Simulation summary

Formula & System & Theory & Remark & Result \\
\hline
interstitial Li in amorphous TiB2 & relaxed from the largest voids, mean over sites & r2SCAN meta-GGA & this method missed its lab check; a learned potential made the glass; the glass settled further at some sites; some hops end in hardly any well; single hops understate the barrier to diffusion & lowest single-hop migration barrier 2.01 eV; dissolution energy at the saddle point of the lowest-barrier hop, relative to bulk Li 1.72 eV \\
an extra V atom in amorphous W36Si14N50 & relaxed from the largest voids, mean over sites & PBEsol on r2SCAN geometries & the same calculation in r2SCAN missed its lab check; a learned potential made the glass; the glass settled further at some sites; single hops understate the barrier to diffusion & lowest single-hop migration barrier 1.35 eV; dissolution energy at the saddle point of the lowest-barrier hop, relative to bulk V 0.54 eV \\
an extra Pt atom in amorphous W39Si23N38 & relaxed from the largest voids, mean over sites & RPBE on r2SCAN geometries & the same calculation in r2SCAN missed its lab check; a learned potential made the glass; single hops understate the barrier to diffusion & lowest single-hop migration barrier 1.44 eV; dissolution energy at the saddle point of the lowest-barrier hop, relative to bulk Pt 1.64 eV \\
interstitial In in amorphous Ru72B28 & relaxed from the largest voids, mean over sites & RPBE on r2SCAN geometries & the same calculation in r2SCAN missed its lab check; a learned potential made the glass; other atoms move most in some hops; single hops understate the barrier to diffusion & lowest single-hop migration barrier 1.99 eV \\
interstitial In in amorphous Ta50C25N25 & relaxed from the largest voids, mean over sites & RPBE on r2SCAN geometries & the same calculation in r2SCAN missed its lab check; a learned potential made the glass; some hops don't start from their lowest state; single hops understate the barrier to diffusion & lowest single-hop migration barrier 2.20 eV; dissolution energy at the saddle point of the lowest-barrier hop, relative to bulk In 4.76 eV \\
interstitial Li in amorphous Ru46W28N26 & relaxed from the largest voids, mean over sites & RPBE on r2SCAN geometries & the same calculation in r2SCAN missed its lab check; a learned potential made the glass; the glass settled further at some sites; single hops understate the barrier to diffusion & lowest single-hop migration barrier 1.05 eV; dissolution energy at the saddle point of the lowest-barrier hop, relative to bulk Li 0.36 eV \\
interstitial P in amorphous W2C & relaxed from the largest voids, mean over sites & r2SCAN meta-GGA & this method missed its lab check; a learned potential made the glass; the glass settled further at some sites; single hops understate the barrier to diffusion & lowest single-hop migration barrier 1.66 eV \\
interstitial Sb in amorphous Ni50Zr50 & relaxed from the largest voids, mean over sites & r2SCAN meta-GGA & this method missed its lab check; a learned potential made the glass; single hops understate the barrier to diffusion & lowest single-hop migration barrier 0.95 eV \\
an extra Nb atom in amorphous Ta50N32O18 & relaxed from the largest voids, mean over sites & r2SCAN meta-GGA & this method missed its lab check; a learned potential made the glass; the glass settled further at some sites; single hops understate the barrier to diffusion & lowest single-hop migration barrier 0.93 eV; dissolution energy at the saddle point of the lowest-barrier hop, relative to bulk Nb 1.36 eV \\
an extra B atom in amorphous NbN & relaxed from the largest voids, mean over sites & RPBE on r2SCAN geometries & the same calculation in r2SCAN missed its lab check; a learned potential made the glass; single hops understate the barrier to diffusion & lowest single-hop migration barrier 1.16 eV; dissolution energy at the saddle point of the lowest-barrier hop, relative to bulk B 1.57 eV \\
interstitial Sb in amorphous NbN & relaxed from the largest voids, mean over sites & RPBE on r2SCAN geometries & the same calculation in r2SCAN missed its lab check; a learned potential made the glass; other atoms move most in some hops; the glass settled further at some sites; single hops understate the barrier to diffusion & lowest single-hop migration barrier 2.31 eV \\
interstitial P in amorphous TaC & relaxed from the largest voids, mean over sites & RPBE on r2SCAN geometries & the same calculation in r2SCAN missed its lab check; a learned potential made the glass; the glass settled further at some sites; single hops understate the barrier to diffusion & lowest single-hop migration barrier 1.38 eV; dissolution energy at the saddle point of the lowest-barrier hop, relative to bulk P 1.51 eV \\